PBEsol + Landauer transport run on interstitial carbon in the asymmetric Σ75 52.2° grain boundary (3 -4 0)/(2 -11 10) of body-centred cubic molybdenum, site ranked 133 of 140 by stability with a machine-learned interatomic potential (1 = most stable), 0.67 solute atoms/nm² (remark: the same calculation in r2SCAN missed its lab check on pure metals' clean boundaries) finished: change in specific resistance relative to the clean grain boundary = 0.022 fΩ m², areal resistance = 0.928 fΩ m², average probability that an electron coming from the (3 -4 0) grain is reflected = 53.4 %, average probability that an electron coming from the (2 -11 10) grain is reflected = 52.7 %, Landauer G/A = 0.5713 ×10¹⁵ S/m²
transition-state theory on optB88-vdW//r²SCAN+rVV10 run on W (110), bare, reaction Ru(EtCp)2 → C14H17Ru* + H* (by C-H scission; Ru(EtCp)2 = bis(ethylcyclopentadienyl)ruthenium), 1.13 nm² surface unit cell, gas-phase pressure of 10 Pa (remark: r2SCAN+rVV10 missed its lab check on sticking probabilities; crowded by its periodic images; the adsorbed molecule has a nearly broken bond) finished: Arrhenius activation energy of the surface reaction starting from the adsorbed state at 250 °C = 0.33 eV, log10 of the surface reaction rate constant relative to the adsorbed state, k in s⁻¹, T = 250 °C = 10.1
vdW-DF2 run on Zr(NMe2)4 adsorbed on Ru(0001), with a quarter layer of O in hcp hollows (2×2), associative (non-dissociative) adsorption at 0.99 nm⁻² (remark: not checked against measurements) finished: adsorption energy (negative if bound) = -1.92 eV
r²SCAN+rVV10 run on one Na atom on free-standing monolayer h-BN with a single B vacancy, where it lands (remark: this method missed its lab check) finished: normal distance to the central plane of the 2D layer = 1.91 Å